wurtzite-type AlN with beryllium substituted on 12.5% and tin on 12.5% of the cation sites, σ = 0, single SQS configuration, Al36Be6Sn6N48
functional: r2SCAN+rVV10
κ⊥ (static, perpendicular to c, fixed strain): 9.09
κ33 (static, fixed strain): 10.69